First-principles data

Formula; Case; Theory; Remark; Result
OH-terminated amorphous SiO2 (4.1 OH nm⁻²); "reaction O-H* + Mo(NtBu)2(NMe2)2 → O-Mo(NtBu)2(NMe2)* + HNMe2 (Mo(NtBu)2(NMe2)2 = bis(tert-butylimido)bis(dimethylamido)molybdenum) at a full inhibitor layer of bis(dimethylamino)dimethylsilane (bound by SiMe2(NMe2)2 + H* → SiC4H12N* + C2H7N; 2.1 per nm²), less one molecule per cell,, surface cell area 1.45 nm², p = 10 Pa"; transition-state theory on rev-vdW-DF2//r2SCAN+rVV10; "not checked against measurements; from a constrained structure, not a true saddle; one patch of a glass that a learned potential made; the reference layer relaxed to a lower form; the slab has a lower form; with estimated vibrations"; "Arrhenius activation energy at 250 °C, relative to the adsorbed state 0.46 eV; log10[k(250 °C)/s⁻¹] for the adsorbed precursor state reacting 3.3; log10(k_−1/s⁻¹) for the reverse step at 250 °C 5.7; log10 of the reactive sticking probability at 250 °C -9.6"
a-Si3N4 slab terminated by NH2 (4.3 nm⁻²) and NH (4.3 nm⁻²); "reaction [C5H7O2]* + HfCp2Cl2 → Cl* + [C5H7O2]Hf(C5H5)2Cl (HfCp2Cl2 = dichlorobis(cyclopentadienyl)hafnium) at a full inhibitor layer of acetylacetone (enol) (bound by Hacac + NH2* → C5H7O2* + NH3; 3.4 per nm²), surface cell area 1.16 nm², p = 10 Pa"; transition-state theory on rev-vdW-DF2//r2SCAN+rVV10; "not checked against measurements; from a constrained structure, not a true saddle; its edge-sharing tetrahedra may be unusually reactive; one patch of a glass that a learned potential made; the slab has a lower form; with estimated vibrations"; "Arrhenius activation energy at 250 °C, relative to the adsorbed state 5.65 eV; log10[k(250 °C)/s⁻¹] for the adsorbed precursor state reacting -43.1; log10 of the reactive sticking probability at 250 °C -55.2"
W(110), with half a layer of O in threefold hollows (2×1); reaction H2 → H* + H*, 1.13 nm² cell, gas at 10 Pa; transition-state theory on r2SCAN+rVV10; "this method missed its lab check on barriers; the saddle may be that of another motion; with estimated vibrations"; "Arrhenius activation energy at 250 °C, relative to the adsorbed state 0.06 eV; log10 of the first-order pre-exponential factor for reaction of the adsorbed species in s⁻¹ at 250 °C 10.4; log10[k(250 °C)/s⁻¹] for the adsorbed precursor state reacting 9.8; log10(k_−1/s⁻¹) for the reverse step at 250 °C 3.2; log10 of the reactive sticking probability at 250 °C -1.9"
OH-terminated amorphous Al2O3 (7.2 OH nm⁻²); "reaction [C2H3O2]* + MoCp2H2 → H* + [C2H3O2]MoH(C5H5)2* (MoCp2H2 = bis(cyclopentadienyl)dihydridomolybdenum) at a full inhibitor layer of acetic acid (bound by AcOH + OH* → C2H3O2* + H2O; 5.4 per nm²), surface cell area 1.11 nm², p = 10 Pa"; transition-state theory on optB88-vdW//r2SCAN+rVV10; "not checked against measurements; a higher saddle may lie on the way; an unconfirmed saddle; one patch of a glass that a learned potential made; other bonds change too; the reference layer relaxed to a lower form; the slab has a lower form; with estimated vibrations"; "Arrhenius activation energy at 250 °C, relative to the adsorbed state 3.20 eV; log10[k(250 °C)/s⁻¹] for the adsorbed precursor state reacting -18.5; log10(k_−1/s⁻¹) for the reverse step at 250 °C -0.6; lg(r_f / s⁻¹) per site, reverse reaction excluded, T = 250 °C -24.9"